DFT results

CdHgTe2, (11-20) film, about 9 Å thick ({110} on the underlying cubic axes) | HSE06 | calculated E_g^dir: 1.639 eV
BiPtTe (space group P2_13) | r2SCAN | unit-cell parameter a: 6.724 angstrom